Relaxed structures from a DFT study of interstitial H at the Ga core of the perfect 60° dislocation in GaAs (F-43m)

They can include metastable forms and reference structures, such as a clean host or a free molecule. Learned potentials proposed many of the starting structures, and made any amorphous part.

The defect in the dipole's cell (As288Ga288H, charge +3), relaxed in r2SCAN:
577
Lattice="18.9511 -19.7375 -0.8986 22.6495 19.7375 0.508 0 0 16.0337" pbc="T T T"
As 24.805 -0.432 -0.231
As 22.982 -3.712 0.001
Ga 18.324 -2.875 -0.015
Ga 25.279 -2.868 0.001
Ga 23.169 -6.176 0.134
As 16.085 -3.751 0.077
As 29.851 -3.624 0.11
H 31.244 -2.988 0.089
As 20.653 -16.859 0.215
Ga 23.031 -16.029 0.209
As 23.186 -13.565 0.238
As 25.586 -10.296 0.228
Ga 20.927 -9.453 0.22
As 20.863 -6.992 0.157
As 27.896 -6.975 0.197
Ga 16.264 -6.191 0.218
Ga 16.156 -16.012 0.273
As 16.286 -13.565 0.333
Ga 25.548 -12.782 0.251
Ga 18.59 -12.734 0.268
As 18.624 -10.28 0.268
Ga 27.927 -9.483 0.267
Ga 30.236 -6.137 0.254
Ga 14.069 -9.48 0.388
As 14.008 -7.058 0.389
Ga 11.644 -3.012 0.408
As 11.137 -0.64 0.382
As 11.784 -10.288 0.518
Ga 9.476 -6.367 0.623
Ga 33.618 -2.58 0.566
As 7.163 -7.05 0.731
As 40.45 -0.43 0.672
As 33.629 -0.18 0.749
Ga 36.034 0.517 0.702
As 9.471 -3.985 0.752
As 36.494 2.923 0.847
Ga 5.182 -2.853 0.883
Ga 32.137 3.975 1.016
Ga 34.445 7.046 0.967
As 5.715 -0.438 1.077
Ga 8.135 0.337 1.068
Ga 1.217 0.444 1.053
As 8.824 2.746 1.139
As 32.131 6.36 1.069
As 29.902 3.109 1.157
As 11.314 6 1.249
Ga 27.564 7.071 1.248
Ga 29.815 10.28 1.17
Ga 11.355 3.45 1.265
Ga 13.649 6.916 1.326
As 13.657 9.44 1.273
As 27.523 9.492 1.265
Ga 25.338 13.588 1.346
Ga 25.444 3.743 1.422
As 18.403 6.151 1.41
As 25.313 6.187 1.361
Ga 20.71 6.979 1.408
As 20.671 9.442 1.381
Ga 16.004 10.251 1.352
Ga 22.975 10.279 1.357
As 16.086 12.745 1.359
As 23.034 12.737 1.387
Ga 18.447 13.554 1.404
As 25.518 16.04 1.429
As 14.441 -0.536 1.544
As 16.249 2.836 1.462
As 23.207 2.86 1.51
Ga 18.552 3.686 1.494
As 18.662 16.021 1.473
Ga 21.035 16.87 1.474
As 21.353 -0.438 1.748
Ga 16.672 0.391 1.665
Ga 23.611 0.422 1.736
As 28.271 -0.344 1.776
As 19.499 -3.714 2.014
Ga 21.776 -2.879 1.978
Ga 30.288 0.893 2.039
As 26.528 -3.67 2.07
Ga 14.924 -2.919 2.062
Ga 19.551 -16.019 2.228
Ga 22.043 -12.736 2.243
As 22.088 -10.27 2.229
Ga 24.417 -9.462 2.223
As 17.414 -7.011 2.225
As 24.37 -6.985 2.157
Ga 19.693 -6.17 2.153
Ga 26.693 -6.153 2.189
Ga 28.828 -2.754 2.181
As 17.217 -16.874 2.268
As 19.714 -13.562 2.267
As 29.114 -10.324 2.291
Ga 17.484 -9.458 2.277
As 31.471 -6.89 2.305
Ga 15.186 -12.725 2.351
As 15.199 -10.292 2.379
Ga 12.87 -6.264 2.409
Ga 33.868 -6.16 2.447
As 12.741 -3.852 2.395
Ga 10.639 -9.52 2.544
As 10.613 -7.123 2.602
As 34.146 -3.669 2.623
Ga 36.575 -2.852 2.622
As 37.018 -0.414 2.706
Ga 39.394 0.431 2.692
Ga 6.077 -6.207 2.758
Ga 8.465 -3.086 2.794
Ga 32.583 0.746 2.813
As 6.166 -3.777 2.865
Ga 35.469 3.802 2.876
As 33.176 3.1 2.991
As 35.542 6.221 2.953
As 9.049 -0.721 3.095
As 2.285 -0.413 3.054
Ga 4.659 0.439 3.08
As 5.211 2.865 3.111
Ga 7.657 3.621 3.138
Ga 30.997 7.117 3.097
Ga 28.762 3.902 3.18
As 7.76 6.111 3.162
As 28.719 6.308 3.236
Ga 10.14 6.884 3.234
As 30.964 9.516 3.153
As 12.666 2.708 3.308
Ga 12.487 10.306 3.258
Ga 26.395 10.303 3.284
As 26.43 12.739 3.336
Ga 13.146 0.243 3.428
As 26.596 2.916 3.433
Ga 14.985 3.637 3.423
As 14.877 6.122 3.355
As 21.88 6.159 3.418
Ga 17.205 6.961 3.401
Ga 24.16 7.005 3.368
As 17.182 9.44 3.368
As 24.113 9.455 3.354
Ga 19.511 10.258 3.385
As 19.583 12.727 3.408
Ga 21.912 13.564 3.402
Ga 24.453 16.892 3.448
As 19.761 2.858 3.524
Ga 22.037 3.703 3.499
As 22.121 16.023 3.473
As 17.89 -0.441 3.716
Ga 20.153 0.413 3.713
Ga 27.038 0.504 3.736
As 24.817 -0.43 3.779
As 22.981 -3.71 4.018
Ga 18.324 -2.874 3.995
Ga 25.277 -2.87 4.032
Ga 23.17 -6.174 4.146
As 16.084 -3.75 4.086
As 20.656 -16.857 4.226
Ga 23.034 -16.023 4.218
As 23.193 -13.557 4.247
As 25.605 -10.276 4.237
Ga 20.926 -9.454 4.23
As 20.864 -6.992 4.167
As 27.95 -6.924 4.21
Ga 16.264 -6.191 4.227
As 30.331 -3.433 4.174
Ga 16.134 -16.029 4.282
As 16.279 -13.577 4.342
Ga 25.557 -12.767 4.26
Ga 18.584 -12.739 4.277
As 18.622 -10.284 4.277
Ga 27.951 -9.446 4.276
Ga 30.289 -5.995 4.276
Ga 14.07 -9.479 4.397
As 14.008 -7.057 4.398
Ga 11.643 -3.011 4.415
As 11.137 -0.64 4.389
As 11.785 -10.286 4.527
Ga 32.877 -2.701 4.529
Ga 9.476 -6.367 4.631
As 7.163 -7.05 4.74
As 40.455 -0.432 4.689
Ga 35.94 0.459 4.714
As 9.471 -3.985 4.76
As 33.52 -0.299 4.763
Ga 5.182 -2.853 4.893
As 36.47 2.878 4.857
Ga 32.141 3.977 5.029
Ga 34.446 7.048 4.978
As 5.716 -0.439 5.087
Ga 8.136 0.336 5.077
Ga 1.22 0.446 5.066
As 8.825 2.745 5.148
As 32.132 6.362 5.079
As 29.909 3.106 5.162
Ga 29.815 10.28 5.179
Ga 11.356 3.451 5.274
As 11.315 6.001 5.259
Ga 13.649 6.919 5.335
Ga 27.563 7.073 5.257
As 13.656 9.442 5.284
As 27.523 9.493 5.274
Ga 25.444 3.743 5.432
As 18.403 6.152 5.42
As 25.313 6.187 5.369
Ga 20.709 6.98 5.417
As 20.67 9.443 5.391
Ga 16.002 10.262 5.363
Ga 22.975 10.279 5.366
As 23.034 12.736 5.398
As 16.067 12.754 5.372
Ga 18.434 13.548 5.413
Ga 25.339 13.588 5.356
As 25.518 16.04 5.44
As 16.248 2.837 5.47
As 23.207 2.861 5.519
Ga 18.551 3.687 5.502
As 18.683 16.012 5.516
Ga 21.045 16.867 5.497
As 14.44 -0.535 5.552
Ga 16.671 0.392 5.673
Ga 23.614 0.423 5.74
As 21.355 -0.437 5.756
As 28.272 -0.354 5.785
As 19.498 -3.714 6.024
Ga 21.774 -2.878 5.99
As 26.594 -3.656 6.058
Ga 14.921 -2.919 6.069
Ga 28.943 -2.767 6.117
Ga 30.268 0.903 6.092
Ga 19.544 -16.02 6.235
As 22.092 -10.267 6.236
Ga 24.423 -9.454 6.23
As 17.414 -7.011 6.233
As 24.383 -6.976 6.163
Ga 19.693 -6.17 6.161
Ga 26.709 -6.136 6.189
As 17.207 -16.88 6.275
As 19.713 -13.562 6.275
Ga 22.044 -12.733 6.25
As 29.116 -10.319 6.3
Ga 17.483 -9.459 6.285
As 31.471 -6.885 6.31
Ga 15.183 -12.727 6.359
As 15.199 -10.294 6.387
Ga 12.869 -6.263 6.417
As 12.739 -3.852 6.403
Ga 33.848 -6.124 6.466
As 34.017 -3.636 6.525
Ga 10.639 -9.52 6.553
As 10.612 -7.123 6.61
Ga 36.461 -2.856 6.591
As 36.984 -0.428 6.706
Ga 39.368 0.425 6.694
Ga 6.078 -6.207 6.767
Ga 8.467 -3.086 6.803
Ga 32.571 0.737 6.813
As 6.168 -3.778 6.873
Ga 35.466 3.795 6.88
As 33.176 3.089 6.999
As 35.541 6.215 6.961
As 9.051 -0.721 7.104
As 2.287 -0.414 7.064
Ga 4.66 0.44 7.09
As 5.212 2.866 7.12
Ga 7.657 3.623 7.146
Ga 30.997 7.117 7.106
Ga 28.764 3.902 7.183
As 7.762 6.114 7.17
As 28.719 6.308 7.244
Ga 10.14 6.889 7.242
As 30.964 9.517 7.162
As 12.666 2.708 7.317
Ga 12.484 10.317 7.264
Ga 26.396 10.301 7.294
As 26.431 12.737 7.345
Ga 13.147 0.244 7.437
As 26.598 2.914 7.439
Ga 14.985 3.639 7.431
As 14.877 6.124 7.363
As 21.88 6.159 7.426
Ga 17.204 6.965 7.41
Ga 24.16 7.005 7.377
As 17.18 9.443 7.376
As 24.114 9.454 7.363
Ga 19.509 10.259 7.396
As 19.577 12.726 7.418
Ga 21.908 13.562 7.411
As 19.76 2.859 7.532
Ga 22.036 3.703 7.506
As 22.126 16.02 7.492
Ga 24.456 16.891 7.461
As 17.889 -0.44 7.722
Ga 20.151 0.414 7.718
Ga 27.036 0.498 7.735
As 24.814 -0.432 7.785
As 23.002 -3.707 8.016
Ga 18.317 -2.874 8
Ga 25.311 -2.869 8.017
Ga 23.175 -6.171 8.149
As 16.079 -3.751 8.093
As 20.652 -16.858 8.232
Ga 23.032 -16.023 8.225
As 25.606 -10.274 8.244
Ga 20.928 -9.453 8.237
As 20.868 -6.991 8.173
As 27.953 -6.92 8.216
Ga 16.262 -6.191 8.234
As 30.332 -3.434 8.194
Ga 16.128 -16.033 8.289
As 16.278 -13.579 8.35
As 23.192 -13.557 8.254
Ga 25.556 -12.765 8.267
Ga 18.583 -12.74 8.285
As 18.623 -10.284 8.285
Ga 27.951 -9.441 8.284
Ga 30.292 -5.992 8.282
Ga 14.068 -9.48 8.404
As 14.006 -7.059 8.405
Ga 11.644 -3.011 8.425
As 11.138 -0.64 8.398
As 11.784 -10.288 8.535
Ga 32.873 -2.736 8.522
Ga 9.476 -6.366 8.64
As 7.164 -7.051 8.749
As 40.439 -0.434 8.688
Ga 35.922 0.45 8.718
As 9.472 -3.985 8.769
As 33.512 -0.318 8.763
Ga 5.187 -2.853 8.901
As 36.466 2.87 8.863
Ga 32.14 3.973 9.033
Ga 34.445 7.045 8.984
As 5.719 -0.439 9.095
Ga 8.138 0.337 9.086
Ga 1.21 0.444 9.07
As 32.131 6.359 9.087
As 8.826 2.747 9.156
As 29.906 3.106 9.17
Ga 29.815 10.279 9.188
Ga 11.356 3.453 9.282
As 11.315 6.003 9.266
Ga 13.649 6.923 9.343
Ga 27.565 7.068 9.267
As 13.655 9.446 9.29
As 27.524 9.489 9.283
Ga 25.444 3.743 9.436
As 18.403 6.153 9.428
As 25.312 6.187 9.377
Ga 20.709 6.979 9.425
As 20.67 9.441 9.399
Ga 15.998 10.272 9.369
Ga 22.975 10.277 9.374
As 23.034 12.734 9.405
As 16.061 12.764 9.377
Ga 18.424 13.557 9.42
Ga 25.338 13.586 9.364
As 25.525 16.038 9.448
As 16.248 2.837 9.478
As 23.206 2.861 9.525
Ga 18.551 3.687 9.511
As 18.626 16.023 9.489
Ga 21.006 16.867 9.492
As 14.441 -0.536 9.561
Ga 16.672 0.391 9.681
Ga 23.608 0.422 9.743
As 21.35 -0.437 9.76
As 28.266 -0.354 9.789
As 19.493 -3.716 10.023
Ga 21.768 -2.88 9.979
As 26.586 -3.657 10.065
Ga 14.922 -2.919 10.078
Ga 28.932 -2.767 10.116
Ga 30.267 0.898 10.088
Ga 19.543 -16.021 10.242
As 22.091 -10.268 10.244
Ga 24.422 -9.455 10.237
As 17.412 -7.012 10.24
As 24.381 -6.978 10.169
Ga 19.691 -6.171 10.165
Ga 26.706 -6.137 10.191
As 17.206 -16.88 10.282
As 19.713 -13.563 10.283
Ga 22.043 -12.734 10.258
As 29.116 -10.32 10.307
Ga 17.482 -9.46 10.292
As 31.47 -6.887 10.319
Ga 15.182 -12.728 10.365
As 15.198 -10.295 10.395
Ga 12.869 -6.264 10.426
As 12.739 -3.852 10.412
Ga 33.845 -6.124 10.476
As 34.009 -3.636 10.542
Ga 10.638 -9.521 10.56
As 10.612 -7.123 10.619
Ga 36.454 -2.857 10.596
As 36.984 -0.429 10.708
Ga 39.367 0.424 10.699
Ga 6.078 -6.207 10.775
Ga 8.468 -3.087 10.812
Ga 32.572 0.736 10.801
As 6.17 -3.778 10.883
Ga 35.465 3.794 10.882
As 33.174 3.087 11.005
As 35.54 6.213 10.968
As 9.051 -0.721 11.112
As 2.286 -0.414 11.066
Ga 4.66 0.439 11.094
As 5.211 2.865 11.126
Ga 30.996 7.114 11.113
Ga 7.657 3.623 11.153
Ga 28.766 3.893 11.194
As 7.761 6.113 11.177
Ga 10.14 6.888 11.249
As 30.964 9.514 11.171
As 12.667 2.708 11.325
As 28.72 6.301 11.255
Ga 12.483 10.315 11.272
Ga 26.396 10.301 11.302
Ga 13.147 0.243 11.445
As 26.594 2.916 11.447
Ga 14.985 3.638 11.439
As 14.877 6.123 11.37
As 21.88 6.158 11.435
Ga 17.203 6.966 11.417
Ga 24.16 7.004 11.385
As 17.179 9.445 11.381
As 24.114 9.453 11.372
Ga 19.508 10.261 11.401
As 19.575 12.728 11.42
As 26.431 12.737 11.352
Ga 21.906 13.562 11.416
As 19.761 2.858 11.539
Ga 22.037 3.702 11.514
As 22.118 16.021 11.479
Ga 24.451 16.891 11.46
As 17.89 -0.442 11.731
Ga 20.152 0.412 11.726
Ga 27.024 0.503 11.732
As 24.804 -0.43 11.787
As 22.967 -3.715 12.011
Ga 18.324 -2.875 12.008
Ga 25.257 -2.873 11.993
As 16.084 -3.751 12.102
As 20.655 -16.857 12.238
Ga 23.033 -16.024 12.232
Ga 20.924 -9.456 12.244
As 20.86 -6.995 12.179
As 27.948 -6.927 12.22
Ga 16.264 -6.192 12.243
Ga 23.165 -6.178 12.151
As 30.31 -3.435 12.205
Ga 16.132 -16.03 12.297
As 23.192 -13.558 12.262
Ga 25.556 -12.768 12.275
Ga 18.582 -12.741 12.293
As 18.62 -10.285 12.292
As 25.603 -10.277 12.252
Ga 27.95 -9.449 12.291
Ga 30.285 -5.995 12.285
As 16.278 -13.578 12.357
Ga 14.068 -9.481 12.412
As 14.007 -7.059 12.414
Ga 11.644 -3.011 12.434
As 11.138 -0.64 12.408
As 11.783 -10.289 12.543
Ga 32.861 -2.702 12.522
Ga 9.476 -6.367 12.648
As 40.452 -0.432 12.689
Ga 35.943 0.457 12.722
As 7.163 -7.051 12.757
As 9.472 -3.985 12.778
As 33.524 -0.304 12.759
Ga 5.182 -2.853 12.908
As 36.467 2.877 12.869
Ga 32.138 3.968 13.039
Ga 34.443 7.045 12.991
As 5.716 -0.439 13.102
Ga 8.136 0.336 13.093
Ga 1.218 0.445 13.074
As 32.13 6.355 13.095
As 8.825 2.745 13.163
As 29.907 3.089 13.184
Ga 29.815 10.28 13.196
Ga 11.356 3.45 13.29
As 11.315 6 13.273
Ga 13.65 6.917 13.35
Ga 27.564 7.07 13.274
As 13.657 9.439 13.294
As 27.524 9.491 13.291
Ga 25.443 3.742 13.446
As 18.403 6.152 13.434
As 25.313 6.186 13.386
Ga 20.709 6.98 13.433
As 20.67 9.443 13.406
Ga 16 10.266 13.377
Ga 22.975 10.278 13.382
As 23.034 12.736 13.411
As 16.064 12.761 13.384
Ga 18.43 13.55 13.428
Ga 25.338 13.588 13.37
As 16.249 2.837 13.487
As 23.206 2.86 13.535
Ga 18.552 3.686 13.518
As 18.661 16.016 13.472
As 25.517 16.04 13.452
Ga 21.032 16.868 13.491
As 14.441 -0.536 13.569
Ga 16.672 0.391 13.69
As 21.351 -0.438 13.771
As 28.246 -0.344 13.789
Ga 23.608 0.422 13.753
As 19.498 -3.715 14.036
As 26.484 -3.685 14.036
Ga 21.774 -2.88 13.996
Ga 28.767 -2.78 14.015
Ga 14.924 -2.919 14.087
Ga 30.269 0.877 14.105
Ga 19.55 -16.02 14.249
Ga 24.413 -9.467 14.244
As 17.413 -7.012 14.249
As 24.361 -6.992 14.176
Ga 19.692 -6.171 14.176
Ga 26.682 -6.164 14.186
As 17.215 -16.874 14.288
As 19.712 -13.563 14.291
Ga 22.041 -12.738 14.266
As 22.085 -10.274 14.252
As 29.114 -10.326 14.315
Ga 17.483 -9.459 14.301
As 31.476 -6.899 14.316
Ga 15.184 -12.727 14.373
As 15.198 -10.294 14.403
Ga 12.87 -6.264 14.434
As 12.741 -3.853 14.421
Ga 33.863 -6.152 14.5
As 34.086 -3.649 14.493
Ga 10.639 -9.521 14.569
As 10.612 -7.124 14.627
Ga 36.546 -2.85 14.584
As 37.016 -0.415 14.711
Ga 39.394 0.43 14.702
Ga 6.077 -6.207 14.783
Ga 8.466 -3.086 14.82
Ga 32.592 0.732 14.792
As 6.166 -3.777 14.89
Ga 35.465 3.797 14.888
As 33.173 3.089 15.016
As 35.54 6.216 14.975
As 9.05 -0.721 15.121
As 2.284 -0.413 15.076
Ga 4.659 0.439 15.103
As 5.21 2.865 15.135
Ga 30.996 7.115 15.121
Ga 7.656 3.621 15.161
Ga 28.764 3.898 15.199
As 7.76 6.11 15.186
As 30.964 9.515 15.178
As 12.666 2.708 15.333
As 28.719 6.304 15.261
Ga 10.139 6.883 15.257
Ga 12.488 10.3 15.277
Ga 26.395 10.302 15.31
Ga 14.985 3.637 15.448
As 14.877 6.122 15.379
As 21.88 6.158 15.443
Ga 17.205 6.961 15.425
Ga 24.16 7.005 15.393
As 17.182 9.44 15.388
As 24.113 9.454 15.379
Ga 19.511 10.259 15.41
As 19.582 12.727 15.428
As 26.43 12.739 15.36
Ga 21.912 13.564 15.424
Ga 13.147 0.243 15.453
As 19.761 2.858 15.549
As 26.596 2.914 15.458
Ga 22.037 3.702 15.524
As 22.12 16.023 15.491
Ga 24.452 16.892 15.47
As 17.89 -0.442 15.741
Ga 20.153 0.412 15.737
Ga 27.022 0.499 15.751
